Simulation summary

Crystal; System; Theory; Remark; Result
AlN(0001), with three F for every four top Al atoms; etch step *AlF + HF(g) → *AlF-F + H (on 1 N) (HF splitting its H-F bond), at a site with one N that starts bonded to Al at 1.91, Al at 1.91, Al at 1.91 and Al at 1.91 Å, 1.00 nm² cell; HSE06-D3(BJ)//r2SCAN+rVV10; "not checked against measurements; a higher saddle may lie on the way; the polar slab has an unscreened field; the saddle covers only a later part of the step"; "E(TS) − E(adsorbed reactants) 1.29 eV; barrier height relative to the separated reactants -0.10 eV"
H-covered Si(001)-2×1 with unrebonded SB steps; reaction SiCl2(g) + H* → SiHCl2* (insertion in a surface bond) at a surface Si atom at a step's edge, 4.73 nm² cell; RPBE//r2SCAN+rVV10; not checked against measurements; "surface reaction barrier from the adsorbed reactant, E_act 0.84 eV; transition state energy with respect to the isolated reactants 1.04 eV; reverse activation barrier Ea(rev) 1.72 eV; overall reaction barrier, maximum energy rise from any state to a subsequent state 1.04 eV"
silanol-terminated SiO₂(101) in the α-cristobalite structure, αOH = 4.9 OH/nm² (single silanols only); "reaction O-SiH(NMe2)2* + H2O + H2O → O-SiH(NMe2)(OH)* + HNMe2 + H2O (co-reactant's ligand exchange; following O-H* + SiH(NMe2)3 → O-SiH(NMe2)2* + HNMe2; the grafted Si is bonded to one O of the surface), 1.63 nm² cell"; HSE06-D3(BJ)//r2SCAN+rVV10; r2SCAN+rVV10 missed its lab check on barriers; "surface reaction barrier from the adsorbed reactant, E_act 1.06 eV; transition state energy with respect to the isolated reactants -0.24 eV; energy barrier of the reverse surface reaction, from adsorbed products 0.85 eV; effective energy barrier including the desorption step (largest climb from any state to any later state) 1.20 eV"
bare HfO₂(1̄11) in the monoclinic phase; reaction Hf(NMe2)4 → Hf(NMe2)3* + NMe2* (dissociative adsorption), 1.31 nm² cell; RPBE//r2SCAN+rVV10; "r2SCAN+rVV10 missed its lab check on barriers; a higher saddle may lie on the way; other bonds change too; the saddle covers only a later part of the step"; "surface reaction barrier from the adsorbed reactant, E_act 0.92 eV; transition state energy with respect to the isolated reactants 0.86 eV; reverse activation barrier Ea(rev) 0.45 eV"
hydroxylated hexagonal La₂O₃(0001) with a surface OH concentration of 10.0 × 10¹⁴ cm⁻²; "reaction O-HfCl3* + H2O → O-HfCl2(OH)* + HCl (co-reactant's ligand exchange; following O-H* + HfCl4 → O-HfCl3* + HCl; the grafted Hf is bonded to one O and two OH of the surface), 1.20 nm² cell"; r2SCAN+rVV10; "this method missed its lab check on barriers; a higher saddle may lie on the way; a lower path may exist; the barrier may be largely the molecule's release from another site"; "surface reaction barrier from the adsorbed reactant, E_act 1.67 eV; transition state energy with respect to the isolated reactants 0.70 eV; Ea,rev (from an intermediate) 1.35 eV"
Si₀.₅Ge₀.₅(100)-(2×1):H (one H per dimer atom); etch step (*Ge)(*GeH)(*Si)SiH + H2O(g) → (*Ge)(*GeH)SiH(OH) + *SiH (H2O breaking the Si-Si back bond), at the Si that starts bonded to H at 1.49, Si at 2.36, Ge at 2.40 and Ge at 2.45 Å, whose 2.36 Å bond breaks, 1.22 nm² cell; HSE06-D3(BJ)//r2SCAN+rVV10; "r2SCAN+rVV10 missed its lab check on barriers; one random arrangement of the alloy"; "E(TS) − E(adsorbed reactants) 1.57 eV; barrier height relative to the separated reactants 1.33 eV; backward barrier 1.38 eV; effective barrier (largest energy rise from an earlier to a later state along the pathway) 1.57 eV"
bare Rh(111); "reaction NMe2* + H* → HNMe2 (ligand's removal by adsorbed hydrogen; following HNMe2 → NMe2* + H*), 0.99 nm² cell"; rev-vdW-DF2//r2SCAN+rVV10; "not checked against measurements; a higher saddle may lie on the way; its electronic state is in doubt; r2SCAN+rVV10's magnetism here may be an artefact"; "reaction barrier 1.10 eV; energy barrier of the reverse surface reaction, from adsorbed products 1.22 eV; effective energy barrier including the desorption step (largest climb from any state to any later state) 1.39 eV"
hydrogenated amorphous silicon, with 10% H (modelled as H12Si108); reaction Si-Si + H2 → Si-H + H-Si of one molecule with one Si-Si bond, at one 2.36 Å bond picked as typical, with the attacked Si bonded to 4 Si, and the leaving Si to 4 Si at angles of 88°, 102° and 111° to the bond; r2SCAN on r2SCAN+rVV10 geometries; "barely checked against measurements; a learned potential made the glass; other bonds change too; probably about 0.2 eV too low, to judge by coupled cluster on molecules"; Ea (from the molecule's lowest state next to the bond) 1.55 eV
bare Ge(111), with adatoms and rest atoms (2×2); etch step NF3(g) → F (on 1 Ge) + NF2 (near the surface, with no covalent bond to it) (NF3 breaking its N-F bond), 1.66 nm² cell; HSE06-D3(BJ)//r2SCAN+rVV10; "not checked against measurements; the path was followed in a higher electronic state"; "forward activation barrier starting from the adsorbed reactant 0.66 eV; TS energy relative to separated reactants 0.50 eV; barrier height for the reverse reaction 2.43 eV; overall activation energy, taken as the largest climb from any state to a later one 0.66 eV"
Hf₂Si₂O₅N₂ with an amorphous structure; reaction Si-N + H2O → Si-OH + H-N of one molecule with one Si-N bond, at one 1.7 Å bond picked as typical, with the attacked Si bonded to 2 O and 2 N, and the leaving N to 3 Si at angles of 122° and 123° to the bond; rev-vdW-DF2 on r2SCAN+rVV10 geometries; "barely checked against measurements; a learned potential made the glass; other bonds change too; probably about 0.2 eV too low, to judge by coupled cluster on molecules; the search is unsure in glasses with a metal; the highest of 2 saddles; includes the molecule's move from another atom, where it may react more easily; the attacked bond doesn't fully break; a higher saddle may lie on the way"; Ea (from the molecule's lowest state next to the bond) 2.65 eV
hydroxylated α-Al2O3(0001), with 15.3 bridging OH per nm²; reaction O-H* + SiH3(NSi2H6) → O-SiH3* + disilazane (first ligand exchange), 1.37 nm² cell; RPBE//r2SCAN+rVV10; r2SCAN+rVV10 missed its lab check on barriers; "surface reaction barrier from the adsorbed reactant, E_act 1.14 eV; transition state energy with respect to the isolated reactants 1.50 eV; energy barrier of the reverse surface reaction, from adsorbed products 1.44 eV; effective energy barrier including the desorption step (largest climb from any state to any later state) 1.52 eV"
NH₂/NH-terminated β-Si₃N₄(0001) (6.0 and 6.0 nm⁻², respectively); "reaction N-SiH2(NEt2)* + N → N-SiH2(NEtCHMe)* + NH (hydrogen abstraction by a radical; following N-H* + SiH2(NEt2)2 → N-SiH2(NEt2)* + HNEt2; the grafted Si is bonded to one NH of the surface), 1.50 nm² cell"; HSE06-D3(BJ)//r2SCAN+rVV10; not checked against measurements; "E(TS) − E(adsorbed reactants) 0.47 eV; ETS relative to the separated reactants 0.46 eV; reverse energy barrier from the product state before desorption 0.30 eV; overall Ea (max. rise from any state to a later state, incl. desorption) 0.47 eV"
hydroxylated monoclinic ZrO₂(1̄11) facet bearing 4.5 bridging OH groups per square nanometer; "reaction Ru(tmm)(CO)3 → RuC7H6O3* (in which its C bonds to the surface's O; Ru(tmm)(CO)3 = tricarbonyl(trimethylenemethane)ruthenium), 1.33 nm² cell"; rev-vdW-DF2//r2SCAN+rVV10; r2SCAN+rVV10 missed its lab check on barriers; "ETS − EIS, with the adsorbed state as initial state (IS) 0.74 eV; TS energy relative to separated reactants 0.16 eV"
clean ruthenium (0001) surface; reaction MoCp2H2 → MoH(C5H5)2* + H* (MoCp2H2 = bis(cyclopentadienyl)dihydridomolybdenum), 1.01 nm² cell; optB88-vdW//r2SCAN+rVV10; "r2SCAN+rVV10 missed its lab check on barriers; a higher saddle may lie on the way; a lower path may exist; a structure isn't fully relaxed; crowded by its periodic images; the adsorbed molecule has a nearly broken bond"; ETS − EIS, with the adsorbed state as initial state (IS) 1.64 eV
clean tungsten (110) surface; "reaction HfCpCl3 → C5H4Cl3Hf* + H* (by C-H scission; HfCpCl3 = trichloro(cyclopentadienyl)hafnium), 1.13 nm² cell"; r2SCAN+rVV10; "this method missed its lab check on barriers; a lower path may exist; the adsorbed molecule has a nearly broken bond"; ETS − EIS, with the adsorbed state as initial state (IS) 0.39 eV